Calculated properties

compound; system; method; remark; Bader atomic charge on the reacting C centre at the saddle point [e]; Bader atomic charge on the reacting H centre at the saddle point [e]; Bader atomic charge on the reacting O centre at the saddle point [e]
hydroxylated α-Al2O3(0001), with 15.3 bridging OH per nm²; "reaction O-AlMeCl* + O → O-AlCl(CH2)* + OH (hydrogen abstraction by a radical; following O-H* + AlMe2Cl → O-AlMeCl* + CH4; the grafted Al is bonded to one O and two OH of the surface), 1.37 nm² cell"; r²SCAN+rVV10; charges from the smooth valence density; -0.64; 0.06; -0.21